With r2SCAN+U, we obtain for Fe17O18 [P-1] an energy gain of the lowest magnetic state found (collinear or noncollinear) over the trial's own order of 0.0 meV per magnetic atom, a frozen-geometry noncollinear (NCL) energy gain of 0.0 meV per magnetic atom, a noncollinear (NCL) energy gain ΔE vs. the lowest collinear (CL) state of 0.0 meV per magnetic atom, an energy gain of noncoplanar order over the lowest coplanar or collinear state of 0.0 meV per magnetic atom, an energy gain of the most stable spin configuration, collinear or otherwise, over ferromagnetic alignment of 46 meV per magnetic atom and a magnetisation μ₀M with spins free to rotate of 0.00 T.
Calculations on PbPd5As [P4/mmm] with DFT (PBEsol) yield a mean atomic volume of 16.4 Å3/atom.
With r2SCAN meta-GGA, we obtain for the (10-11) surface of Zr3Ti2Si3 [P63/mcm] an E_vac − E_F of 3.39 eV.
With r2SCAN+U, we obtain for Na2CuF4 [P21/c] a G-modulus of 28 GPa and a tensile modulus of 71 GPa.
With r2SCAN meta-GGA, we obtain for NiMn2VAs2 [Pmc21] a formation energy per atom of -0.42 eV/atom.
Calculations on Ru2Sr3O7 [I4/mmm] with r2SCAN meta-GGA yield an incompressibility of 156 GPa.
With r2SCAN+rVV10, we obtain for CaSb2Te4 [P-1] an incompressibility of 28 GPa.
Calculations on MnCoCa3O6 [C2/c] with PBEsol+DMFT at 600 K yield a magnetic-ion character at the poorer band edge in DMFT, set to 0 if gapless or if a wide band determines the gap of 30 %.
With r2SCAN meta-GGA, we obtain for the Bi3CuHf5(10-10) surface [P63/mcm] an E_surf of 0.95 J m⁻².
With r2SCAN meta-GGA, we obtain for ScTl2NaF6 [Fm-3m] a G-modulus of 23 GPa and a tensile modulus of 60 GPa.
With r2SCAN meta-GGA, we obtain for Al2Fe2YB [P4/mmm] a crystal density of 5.01 g/cm^3, an energy above the convex hull of competing phases of 79 meV/atom, a cohesion energy of 4.82 eV/atom and a D(E_F) of 0.49 per eV per atom.
With r2SCAN meta-GGA, we obtain for Zn2Sr [Imma] an incompressibility of 40 GPa.
With r2SCAN meta-GGA, we obtain for Ca2Cu7Al3 [P2/m] an incompressibility of 96 GPa.
Calculations on Ga3SiCN3 [P3m1] with r2SCAN meta-GGA yield a crystal density of 5.47 g/cm^3, an energy above the convex hull of competing phases of 75 meV/atom and a cohesion energy of 4.97 eV/atom.
Calculations on NiTiTeO6 [P42nm] with r2SCAN+U yield a max. atomic moment of 1.71 Bohr magnetons, a spontaneous magnetization of 0.00 T and a FM stabilisation energy against the most favourable competing order of -5 meV per magnetic atom.
With G0W0@r2SCAN (with r2SCAN's spin-orbit coupling added), we obtain for ScSeS [P-1] a calculated lowest direct G₀W₀ quasiparticle gap including SOC of 1.98 eV and a smallest vertical gap minus band gap by single-shot GW including spin-orbit effects of 0.04 eV.
With r2SCAN meta-GGA, we obtain for Au2HgSiSe2S2 [C2] a total magnetic moment per atom of 0.00 μ_B/atom.
With r2SCAN meta-GGA, we obtain for the (121) surface of CuAlSnS4 [Imma] an E_surf of 0.54 J m⁻².
With r2SCAN+rVV10, we obtain for AgPF6 [Fm-3m] a formation energy per atom of -2.42 eV/atom.
With r2SCAN meta-GGA, we obtain for LaNa3O3 [Pm-3m] a formation energy per atom of -2.21 eV/atom.
Calculations on Na4B2O5 [C2/c] with derived from diffusion Monte Carlo on cohesion (with LDA's fixed nodes) and from the RPA on formation and cohesion (on r2SCAN's orbitals) yield a cohesive energy missed by the RPA of 0.25 eV/atom.
With r2SCAN+rVV10, we obtain for Mg6Ge2Si [Immm] a mean atomic volume of 21.2 Å3/atom.
Calculations on ZrNiAl-type RuHfP with r2SCAN meta-GGA yield a crystal density of 11.57 g/cm^3, an energy above the convex hull of competing phases of 14 meV/atom, a cohesion energy of 6.52 eV/atom and a D(E_F) of 0.70 per eV per atom.
Calculations on AlZnSbTe [R3m] with a photovoltaic cell's simulation (drift-diffusion, with HSE06's gap and AMSET on r2SCAN's bands) yield a PCE under a 520 nm laser of 46.2 %, a J–V curve fill factor at a laser wavelength of 520 nm of 86 %, a short-circuit responsivity under a 520 nm laser of 384 mA/W and an open-circuit voltage under 520 nm laser illumination of 1.41 V.